(101)-oriented α-cristobalite SiO$_2$ with a single-silanol surface concentration of 4.9 × 10¹⁴ cm⁻², C atom (in a molecule with no bond to the surface; bonded to 3 H and S) of intact adsorbed MeSO3H, coverage 0.61 per nm²; HSE06 ΔSCF on r2SCAN+rVV10 geometries (remark: its lab check passed, but had no case like this); C 1s core-level binding energy (CLBE, from the surface's pre-adsorption vacuum level, aligned to one measured peak): 291.36 eV